NaIn3 (space group Pm-3m) | PBEsol | density: 6.168 g/cm³ | mean nearest-neighbour distance: 3.270 Å | length of lattice vector a: 4.625 Å | average nearest-neighbor distance at the 12-coordinate In site: 3.270 Å
W6AlSiC4 (space group P-6m2), uniaxial strain ∥ [1-100]: -1% | PBEsol | mean atomic volume: 12.1 Å³/atom
Mo2S3Se (space group P3m1) | r²SCAN+rVV10 (remark: doubtful: it includes the strain energy of another functional's geometry) | enthalpy of formation: -0.97 eV/atom
NaLi3C2O6 (space group C2/m), at p = 12 GPa | HSE06@PBE | calculated lowest direct band-gap energy E_dir: 6.610 eV
InSc2AlN4 (space group P-4m2) | PBEsol | static dielectric constant: 12.0
CoPtNi (space group Imm2), -2% (001) biaxial strain | MACE-MPA-0 (machine-learned potential) | mean atomic volume: 12.5 Å³/atom
BaSrHf2O6 (space group P4/mmm) | PET-OMat-S (machine-learned potential) | mean atomic volume: 14.5 Å³/atom
Zn4HgSnS6 (space group P-3m1) | PBE | density: 5.723 g/cm³ | mean nearest-neighbour distance: 2.578 Å | length of lattice vector a: 3.735 Å | c-axis lattice parameter: 18.57 Å | average nearest-neighbor distance at the 6-coordinate Zn site: 2.588 Å